DFT results

clean 2×1-reconstructed Si(001) surface, band of the rock of NH2 bonded to Si (one mode per cell) at the reacting site after the step NH3(g) → NH2* + H* (at the two atoms of one dimer (bare Si and bare Si)), cell area 2.4 nm² by PBEsol (remark: not checked against measurements; the product may have lower forms; rough, from few k-points) → IR band intensity per simulation cell (sum over both field directions parallel to the surface) 260 km/mol
amorphous SiO<sub>2</sub> surface model (OH coverage = 4.1 nm⁻²), band of the Si-H stretch of SiH3 bonded to O (the lower in wavenumber of 2 such; one mode per cell) at the reacting site after the step O-H* + SiH3(NiPr2) → O-SiH3* + HNiPr2, cell area 1.5 nm² by PBEsol (remark: not checked against measurements; one small patch, and a learned potential made the glass; the product may have lower forms) → infrared band strength per cell for out-of-plane polarisation 6.9 km/mol
NH<sub>2</sub>/NH-terminated β-Si<sub>3</sub>N<sub>4</sub>(0001) (6.0 NH<sub>2</sub> nm⁻², 6.0 NH nm⁻²), band of the Si-Cl stretch of Cl bonded to Si (mixed with the torsion of NH2 bonded to Si; skeletal bend at Si bonded to two C, Cl and N; one mode per cell) at the reacting site after the step N-H* + SiMe3Cl → N-SiMe2Cl* + CH4, cell area 1.5 nm² by rev-vdW-DF2 (remark: not checked against measurements; the product may have lower forms; less sure, as it couples to atoms that were held) → infrared band strength per cell for out-of-plane polarisation 0.4 km/mol
clean 2×1-reconstructed Ge(001) surface, band of the antisymmetric deformation of SiH3 bonded to Si (2 modes per cell) at the reacting site after the step Si2H6(g) → Si2H5* + H* (at neighbouring atoms of two dimers in one row (bare Ge and bare Ge)), cell area 2.6 nm² by rev-vdW-DF2 (remark: not checked against measurements; the product may have lower forms) → infrared band strength per cell for out-of-plane polarisation 52 km/mol
hydroxylated (-111)-oriented monoclinic HfO<sub>2</sub> surface with 2.3 × 10¹⁴ terminal and 2.3 × 10¹⁴ bridging OH per cm², band of the bend of OH bonded to two Hf (the 2nd highest in wavenumber of 5 such; 2 modes per cell) at the reacting site after the step (O)2HfCl2* + H2O → (O)2HfCl(OH)* + HCl (earlier: HfCl4 binds at O-H and loses Cl as HCl, then the grafted group loses Cl as HCl to another O-H), cell area 1.3 nm² by PBEsol (remark: not checked against measurements; the product may have lower forms; rough, from few k-points) → IR band intensity per simulation cell (sum over both field directions parallel to the surface) 290 km/mol
clean Si0.75Ge0.25(001)-2×1, band of the bend of SiH bonded to Ge and two Si (2 modes per cell) at the reacting site after the step Si2H6(g) → Si2H5* + H* (at the two atoms of one dimer (bare Si and bare Si)), cell area 2.4 nm² by r2SCAN+rVV10 (remark: not checked against measurements; this method's intensities are noisy on Si and Ge, and weak ones by twofold or more; the product may have lower forms) → infrared band strength per cell for out-of-plane polarisation 0.1 km/mol
hydroxylated α-Al<sub>2</sub>O<sub>3</sub>(0001) slab bearing 15.3 bridging OH per square nanometer of surface, band of the bend of OH bonded to two Al (the 3rd highest in wavenumber of 3 such; one mode per cell) at the reacting site before the step O-H* + SiMe2(NMe2)2 → O-SiMe2(NMe2)* + HNMe2, cell area 1.4 nm² by PBEsol (remark: not checked against measurements; less sure, as it couples to atoms that were held) → infrared band strength per cell for out-of-plane polarisation 8.8 km/mol